## amorphous Si3N4 with 4.3 NH2 and 4.3 NH per nm², etch step (*N)SiF3 + HF(g) → *NH + SiF4(g) (HF breaking the last Si-N back bond; once the site has reacted with 2 HF; the site also has a dative bond to *NH2), at the Si that starts bonded to F at 1.61, F at 1.61, F at 1.63, N at 1.73 and N at 2.15 Å, whose 1.73 Å bond breaks, 1.16 nm² cell
r2SCAN+rVV10 results
remark: one patch of a glass that a learned potential made; one site of one small amorphous model; the saddle covers only part of the step; the surface is metastable, as it has a lower form
zero-point energy correction to the barrier relative to the adsorbed reactant: -0.05 eV
ZPE correction to the transition-state energy relative to the separated reactants: 0.02 eV

## Ge(110), with one H on each top Ge atom, etch step (*Ge)(*GeH)2Ge(OCH3) + HCl(g) → (*Ge)(*GeH)GeCl(OCH3) + *GeH2 (HCl breaking the Ge-Ge chain bond), 1.36 nm² cell
r2SCAN+rVV10 results
zero-point energy correction to the barrier relative to the adsorbed reactant: -0.08 eV
ZPE correction to the transition-state energy relative to the separated reactants: -0.03 eV
zero-point vibrational energy (ZPVE) correction to the pre-reaction adsorption energy: 0.05 eV
zero-point energy correction to the reaction energy relative to the separated reactants: 0.05 eV

## pristine (110) facet of GaP, reaction GeH4(g) → GeH3* + H* (dissociative adsorption; GeH3 goes to the Ga atom and H to the P atom) at two bonded surface atoms (bare Ga and bare P), 1.25 nm² surface cell
r2SCAN+rVV10 results
ZPE correction to the activation energy relative to the adsorbed state: -0.09 eV
zero-point energy correction to the transition-state energy relative to the separated reactants: -0.06 eV
ΔZPE of adsorption prior to reaction: 0.03 eV
ZPE correction to the reaction energy, separated reactants to product: 0.03 eV

## hydroxylated hexagonal La2O3(0001) surface with 10.0 OH/nm², reaction OH* + N2H4 → NHNH2* + H2O (surface group's replacement), surface cell area 1.20 nm²
r2SCAN+rVV10 results
remark: the saddle may be that of another motion
ZPE correction to the activation barrier, relative to the adsorbed state: -0.07 eV
zero-point energy correction to the transition-state energy relative to the separated reactants: 0.01 eV

## 4H-SiC(0001):OH, one OH group per outermost Si, reaction O-H* + ZnEt2 → O-ZnEt* + C2H6 (first ligand exchange), 0.98 nm² surface cell
r2SCAN+rVV10 results
remark: on the hexagonally stacked one of this polytype's two terraces
ZPE correction to the activation energy relative to the adsorbed state: -0.12 eV
zero-point energy correction to the transition-state energy relative to the separated reactants: -0.11 eV
ΔZPE of adsorption prior to reaction: 0.01 eV
ZPE(separated products) − ZPE(separated reactants): 0.01 eV

## OH-covered a-SiO2 with 4.1 OH sites per nm², reaction O-H* + Si2Cl6 → O-SiCl3* + SiHCl3 (first ligand exchange; SiCl3 = trichlorosilyl), 1.45 nm² surface cell
r2SCAN+rVV10 results
remark: one patch of a glass that a learned potential made
ZPE correction to the activation energy relative to the adsorbed state: -0.07 eV
zero-point energy correction to the transition-state energy relative to the separated reactants: -0.06 eV
ΔZPE of adsorption prior to reaction: 0.01 eV
ZPE(separated products) − ZPE(separated reactants): -0.03 eV

## GaN(000-1) surface with hydrogen adatoms, reaction NH2(g) + H* → NH3(g) (abstraction by a radical) at a surface N atom, H coverage of 3/4 monolayer, surface supercell of 1.05 nm²
r2SCAN+rVV10 results
ZPE correction to the activation barrier, relative to the adsorbed state: -0.07 eV
zero-point energy correction to the transition-state energy relative to the separated reactants: -0.02 eV
zero-point vibrational energy (ZPVE) correction to the adsorption energy of the reactant before it reacts: 0.05 eV
change in zero-point energy from the separated reactants to the separated products: 0.09 eV